First-principles data

HSE12 run on MgMnCoPt (space group F-43m) finished: calculated band gap = 0.00 eV
HSE06 hybrid DFT run on Nb2S3Te, atomically thin sheet, uniaxial ε = +0.8% along the shortest lattice translation finished: calculated band gap = 0.00 eV
r2SCAN+rVV10 run on ScTiPd (space group P-62m), on the lattice of ScTiNi finished: calculated band gap = 0.00 eV
r2SCAN meta-GGA run on In3GaN4 (space group R-3m) finished: calculated band gap = 0.74 eV
SCAN run on YVO4 (space group I41/amd) finished: calculated band gap = 3.35 eV [experimental value: band gap 3.5 eV (host of activated phosphor)]
r2SCAN0 run on GeH2ClI (space group Pna2_1), pressure: 4 GPa finished: calculated band gap = 5.18 eV
r2SCAN meta-GGA run on InSeF (space group C2/m) finished: calculated band gap = 1.40 eV
WC run on Ti3CrCN (space group Amm2), ferromagnetic alignment finished: calculated band gap = 0.00 eV
PBEsol0 run on Hf2Zr2SSe7 (space group P3m1), -1.5% (0001) biaxial strain finished: calculated band gap = 1.39 eV
evGW@r2SCAN run on C14H16Cl2N2O6 (space group P-1) finished: calculated band gap = 4.79 eV
r2SCAN meta-GGA run on Mn7Ru (space group I4/mmm) (remark: not the ground state; doubtful) finished: calculated band gap = 0.00 eV
r2SCAN+SOC run on HfZrAg8 (space group C2/m), +3.6% [100] uniaxial strain finished: calculated band gap = 0.00 eV
TASK run on GaAlPAs (space group Pmm2), pressure: 1.5 GPa finished: calculated band gap = 2.07 eV
r2SCAN meta-GGA run on Sr2SnH8 (space group C2/m) finished: calculated band gap = 2.61 eV
DD-r2SCANH run on C15H10O2 (space group P-1), pressure: 2 GPa finished: calculated band gap = 3.12 eV
HSE06 hybrid DFT run on Cd5HgS5Te (space group P3m1) finished: calculated band gap = 0.40 eV
HSE06@PBE run on Y4SiO8 (space group C2/m) finished: calculated band gap = 5.15 eV
HSE06 hybrid DFT run on TaVO5 (space group Pmc2_1), +1.5% (001) biaxial strain finished: calculated band gap = 2.88 eV
evGW0@r2SCAN run on In3Al2P3Sb2 (space group Imm2), -0.5% uniaxial strain along [100] finished: calculated band gap = 1.25 eV
HSE06 hybrid DFT run on Si2CN4 (space group Aea2) finished: calculated band gap = 5.79 eV
AM05 run on Al4NP2Sb (space group P3m1) finished: calculated band gap = 0.00 eV
HSE06 hybrid DFT run on In2Al2P3Sb (space group R3m), -3% biaxial strain in (11-20), no Poisson relaxation finished: calculated band gap = 0.00 eV
HSE06 hybrid DFT run on KNaAl2Ge2 (space group P4mm), pressure: 4 GPa finished: calculated band gap = 0.00 eV
HSE06 hybrid DFT run on Pd5CdSb (space group P4/mmm) finished: calculated band gap = 0.00 eV
HSE06 hybrid DFT run on Zr2NbMn2 (space group Immm) finished: calculated band gap = 0.00 eV
r2SCAN meta-GGA run on Ga5Al3Sb5As3 (space group Pm) (remark: doubtful: the gap is so narrow that the bands may be crossed or inverted) finished: calculated band gap = 0.05 eV
HSE06 hybrid DFT run on UNI, atomically thin sheet (remark: doubtful) finished: calculated band gap = 0.69 eV
optB86b-vdW run on C4H5IN2O (space group P-1), pressure: 4 GPa finished: calculated band gap = 3.21 eV
HSE06 hybrid DFT run on RuNi2Al3 (space group P-3m1), +1.5% biaxial strain in (11-20), no Poisson relaxation finished: calculated band gap = 0.00 eV
HSE06 hybrid DFT run on WRu6Al5 (space group Cmmm) finished: calculated band gap = 0.00 eV
PBE0 run on α-SrSiO3 (space group C2/c), -1.5% biaxial strain in the (010) plane, other dimensions held finished: calculated band gap = 7.27 eV
DFT-LDA run on TaTi3Se6Te2 (space group P-6m2) finished: calculated band gap = 0.00 eV